Calculated properties

optB88-vdW//rev-vdW-DF2 gives the reaction C2H5* → CH3* + CH2* on Rh(100) (remark: the same calculation in rev-vdW-DF2 missed its lab check) an activation energy (Ea) relative to the adsorbed reactant state of 1.03 eV.

DFT (PBEsol) predicts that the band of the C-H stretch of CH bonded to two C and two Ru (one mode per cell) at the reacting site after the step RuCp2 → C10H9Ru* + H* (RuCp2 dissociates at a C-H bond of a ring) on Ru(0001), with a quarter layer of O in hcp hollows (2×2) (1.0 nm² cell) (remark: the product may have lower forms) has an average bond length for the stretching mode of 1.107 Å.

DD-r2SCAN predicts that Y(Al)-H(i) in α-Al2O3 (in its lowest form at each charge) (remark: not checked against measurements) has a (-1/+1) defect level above the top of the valence band of 6.39 eV, a pressure coefficient of ε(+1/-1) − EV of 8 meV/GPa and a pressure coefficient of EC − ε(+1/-1) of 43 meV/GPa.

r2SCAN ΔSCF on r2SCAN+rVV10 geometries predicts that a surface Hf atom (bonded to 6 O; 2.3 Å below the adsorbate-free surface's top heavy atom) beside intact adsorbed hexafluoroacetylacetone (enol) on hydroxylated (-111) facet of m-HfO2 bearing 2.3 terminal and 2.3 bridging OH groups plus 2.3 adsorbed H2O per nm² (coverage 0.76 per nm²) (remark: its lab check passed, but had no case like this; its calibration, in a metal, may not carry over; at best metastable, as a reacted form is lower; a bond of the surface opens; less sure for a transition metal in a compound) has an EB(Hf 4f7/2) (adsorbate-free surface E_vac = 0, calibrated to one experimental line) of 20.93 eV.

optB86b-vdW on r2SCAN geometries predicts that the point defect Pd(Mo) in MoN (space group Pnma) (rich limits set by the pure elements or spontaneous vacancies, ignoring other compounds) (remark: not checked against measurements; the perfect host can distort, which makes this less sure) has a Pd impurity formation energy in the Mo-rich limit, referenced to bulk Pd of 2.93 eV and a Pd impurity formation energy in the N-rich limit, referenced to bulk Pd of 1.85 eV.

r2SCAN molecular dynamics gives one impact of a neutral 25 eV Kr atom on amorphous SiO2 with 4.1 nm⁻² Si-CH3 (incident along the normal, on a line that passes 0.98 Å from H 1.2 Å above the top and 1.54 Å from H 1.4 Å above the top, slab at 0 K) (remark: the total energy wasn't well conserved; the error in the total energy is over a tenth of the energy lost; one trajectory, not a mean; a learned potential made the glass) an E_kin of the remaining atoms at the final time step (678 fs) of 4.70 eV, a change in potential energy ΔU at the end of the trajectory, t = 678 fs of 4.04 eV and an energy transferred to the surrounding solid, modelled by damping, over the full 678 fs trajectory of 16.85 eV.

r2SCAN meta-GGA predicts that P63mc InN containing 2.0×10²¹ cm⁻³ of C_In substitutional defects (6.25% of In sites) (periodic array of neutral dopants, at the undoped r2SCAN lattice, site symmetry m, no spin-orbit coupling) (remark: the same calculation in HSE06 missed its lab check; the host is distorted throughout the cell) has a band-filling shift of the absorption edge for as many electrons in the rigid bands of the dopant-free host of 2.332 eV, a rigid-band conductivity effective mass of the pure host at the same free-electron density of 0.576 mₑ and an unscreened free-carrier plasma energy from rigid filling of the undoped host's conduction bands to the same electron concentration of 2.19 eV.

r2SCAN meta-GGA gives an O atom (bonded to 2 In and 1 Ga; 3.79 Å from the defect) at interstitial H (charge -1; as a hydroxyl; nearest metals Zn at 2.4 Å, Zn at 2.4 Å, Ga at 2.8 Å, In at 2.9 Å and Ga at 3.0 Å) in amorphous In-Ga-Zn oxide (In:Ga:Zn = 2:1:1) (remark: such values missed their lab check; a learned potential made the glass; it may ionize in a larger cell; metals trap two of the electrons, and in HSE06 such forms are almost never as stable as charge +1) a C_Q(¹⁷O) of 5.25 MHz and an EFG asymmetry parameter η of 0.38.

r2SCAN meta-GGA predicts that bulk InAs (F-43m) in which 1.56% of the arsenic sites are occupied by tin (impurity density 2.8×10²⁰ cm⁻³) (periodic array of neutral dopants, at the undoped r2SCAN+rVV10 lattice) (remark: not checked against measurements) has a mean lattice strain Δa/a on cell relaxation of 0.121 %, a relative change in lattice parameter per unit dopant concentration of 4.36 Å^3 and a calculated strain-only band gap change ΔEg on doping of -0.020 eV.

HSE06 hybrid DFT predicts that the V_O + 2H defect close to the interface of SiO2 on the polar faces of GaN (2.5 Å into the amorphous SiO2 from interface 1, the Ga face, (0001), of GaN against SiO2) (remark: one site in one model; the defect moves or rebonds away from this site; the passivant doesn't stay bonded at the defect; not checked against measurements) has an E_bind (positive = bound) referenced to 2 H atoms in vacuum, EF = EV of GaN of 8.45 eV.

r2SCAN meta-GGA gives a Zn atom (bonded to 5 O; 2.60 Å from the defect) at an O vacancy holding one H (charge +1; as H on metal; the missing O was bonded to 3 Ga and 1 Zn; nearest metals Ga at 1.8 Å, Ga at 2.0 Å, Ga at 2.4 Å, Zn at 2.6 Å and Ga at 3.6 Å) in amorphous In-Ga-Zn oxide (In:Ga:Zn = 1:4:1) (remark: not checked against measurements; a learned potential made the glass; without the cell's charged background, about 0.2 eV higher per unit of positive charge; with the core hole its sign may differ) an initial-state contribution to the Zn 1s binding energy shift from the average over Zn atoms in the defect-free film of 0.49 eV and an initial-state Zn 1s core-level shift (CLS) from the same atom's binding energy in the pristine structure of 0.19 eV.

r2SCAN meta-GGA gives C segregated at the Σ5 (310)[001] symmetric tilt grain boundary in bcc Ta (most stable site, one solute atom per 1.04 nm²) a closest C-Ta separation at the solute atom of 2.13 Å, a C solute charge from Bader analysis of -1.95 e and a V_Voronoi of the C solute of 10.6 Å^3.

RPBE on r2SCAN geometries gives Fe migration by the vacancy mechanism in Ta2C (space group P-3m1) (on Ta's site, paired with a vacancy of Ta) a magnetic moment of Fe in the lowest-energy state of 2.21 μ_B.

PBEsol on HSE06 geometries predicts that the point defect Hg(Ga) in β-Ga2O3 (space group C2/m) (charge 0, spin 1/2, on the Ga site with 6 O at a mean 2.00 Å, about C1 symmetry, nucleus: Ga with 6 O at 1.94 to 2.04 Å, 3.13 Å from the atom with the most spin) (remark: the isotropic part lacks core polarization) has an isotropic hyperfine parameter a(⁶⁹Ga) of -16.9 MHz and a dipolar hyperfine coupling T(⁶⁹Ga) (A∥ = A_iso + 2T) of -0.45 MHz.

harmonic transition-state theory on RPBE//rev-vdW-DF2 gives the reaction SiBrCl3* → SiCl3* + Br* on Si-terminated HfSi(210) (axes b < c < a) (remark: the path may rise further; only an estimate, as no saddle converged) a log10 of the site-normalized backward rate constant in s⁻¹ at unit coverages, 300 °C of -8.0 and a log10 of the reactive sticking coefficient at 300 °C of -9.5.

r2SCAN meta-GGA gives Au on Si's site next to interstitial C in diamond cubic Si (space group Fd-3m) (net spin 2 μB at charge +1 and 1 μB at charge 0) (remark: the same atoms are lower as another defect; the spin is unsure; such barriers missed their lab check, and real ones can be far lower) a nonradiative electron capture barrier in the Marcus approximation, charge state +1 before capture of 1.57 eV, a hole capture barrier Eb (classical, CCD, initial charge state q = 0) of 0.01 eV and a Marcus barrier for hole capture in charge state 0 of 0.01 eV.